α-cristobalite SiO$_2$(101) with 4.9 Q³ silanols/nm², O atom (in C7H9MgO3; bonded to 2 O) of the adsorbed product of the step O-Mg(EtCp)* + O3 → O-Mg(EtCpO3)* (earlier: Mg(EtCp)2 binds at O-H and loses EtCp as EtCpH), surface concentration Γ = 0.61 nm⁻²
functional: r2SCAN ΔSCF on r2SCAN+rVV10 geometries
remark: its lab check passed, but had no case like this; the product may have lower forms
ΔBE_initial(O 1s) vs. substrate peak: 1.69 eV

hydroxyl-covered hexagonal La$_2$O$_3$(0001) bearing 10.0 OH groups per square nanometer, surface O atom (bonded to 2 La, and to Hf of the adsorbate; 0.2 Å below the adsorbate-free surface's top heavy atom) beside the adsorbed product of the step O-H* + Hf(NEtMe)4 → O-Hf(NEtMe)3* + HNEtMe, surface concentration Γ = 0.83 nm⁻²
functional: r2SCAN ΔSCF on r2SCAN+rVV10 geometries
remark: its lab check passed, but had no case like this; one of several forms of this termination; the surface is metastable, as it has a lower form; the substrate's O line converged slowly; the product may have lower forms
ΔBE_initial(O 1s) vs. substrate peak: 0.36 eV

aminated monoclinic HfO$_2$(001) (bridging NH$_2$: 3.8 nm⁻², bridging OH: 3.8 nm⁻²), O atom (bonded to H and O, and to Hf of the surface) of intact adsorbed H2O2, surface concentration Γ = 0.95 nm⁻²
functional: r2SCAN ΔSCF on r2SCAN+rVV10 geometries
remark: not checked against measurements; the surface is metastable, as it has a lower form
initial-state term of the O 1s core-level binding-energy shift relative to O with H and O neighbours in gaseous H$_2$O$_2$: 0.48 eV